Computed values

PdV2Se2S4 (C2/m) | r²SCAN+rVV10 (remark: metallic, and in good metals electrons carry most of the heat) | bulk/shear modulus ratio 1.85 | longitudinal speed of sound 3.97 km s⁻¹ | transverse elastic wave velocity vt 2.22 km s⁻¹ | mean sound speed 2.47 km s⁻¹ | Debye temperature 279 K | minimum lattice contribution to the thermal conductivity 0.67 W/mK
Fr2TlGdF6 (Fm-3m) | r2SCAN | mean Bader basin volume V_Bader of Fr 42.3 Å^3 | mean Bader basin volume V_Bader of Tl 27.8 Å^3 | mean Bader basin volume V_Bader of Gd 14.4 Å^3 | mean Bader basin volume V_Bader of F 17.8 Å^3
NbPdGa (P63/mmc) | r2SCAN | interband part of Im ε(ω) at a photon energy of 3 eV 12 | interband part of Im ε(ω) at a photon energy of 5 eV 11
Sn3Se2S (Immm) | r²SCAN+rVV10 | real permittivity ε′ at 633 nm 17 | ε2 at 633 nm 37
CaHf2ZrN4 (Imma) | r2SCAN | average Ca Bader charge 1.36 e | average Hf Bader charge 2.21 e | average Zr Bader charge 1.99 e | average N Bader charge -1.94 e
Ca2Au3GaGe4 (P-4m2) | r2SCAN | magnitude of CQ(Ga) 23.0 MHz | highest Ga NQR frequency 11.5 MHz
Y3Mg3Pt2Cu (P-62m) | r2SCAN | mean Bader basin volume V_Bader of Y 16.7 Å^3 | mean Bader basin volume V_Bader of Mg 8.0 Å^3 | mean Bader basin volume V_Bader of Pt 38.7 Å^3 | mean Bader basin volume V_Bader of Cu 39.1 Å^3
CrB (Pnma) | r2SCAN | ρλ figure of merit along the worst transport axis 15.0 ×10⁻¹⁶ Ω m²
Sn2SbAs (R3m) | r²SCAN+rVV10 | unscreened free-carrier plasma energy ħω_p 6.05 eV | lowest principal unscreened plasma frequency 5.45 eV | lowest bulk plasmon energy 15.19 eV | LSPR quality factor −ε′/ε″ (λ = 633 nm) 0.55 | solar absorptance of an opaque sample 27 % | visible light transmittance of a 10 nm film 12 %
Zn3Ga2Al3 (Immm) | r2SCAN | ωp 10.61 eV | vF,rms 14.6 ×10⁵ m/s | figure of merit ρ0λ 6.72 ×10⁻¹⁶ Ω m² | lowest plasma frequency ωp 9.73 eV | Drude plasma energy (maximum over directions) 11.10 eV | ρλ along the most favorable axis 6.15 ×10⁻¹⁶ Ω m²
CoTe2O5 (Pnma) | r²SCAN+U shifted to the HSE06 gap | n(0) 2.11 | ε_inf 4.44 | refractive index at 589 nm 2.18 | long-wavelength birefringence 0.123 | Δn(589 nm) 0.144 | Abbe coefficient 20
Ti3TaGe2C2 (P3m1) | r2SCAN | elastic shear modulus 107 GPa | elastic modulus 268 GPa | Poisson's ratio 0.25 | mass density 7.61 g cm⁻³ | hydrostatic bulk modulus 181 GPa | universal anisotropy index (5G_V/GR + KV/KR − 6) 0.26